First-principles data

compound	space group	case	functional	computed lowest direct band-gap energy E_dir [eV]
TiZrHf₂O₈	#10	+1% uniaxial deformation along [001]	DFT-HSE06	3.974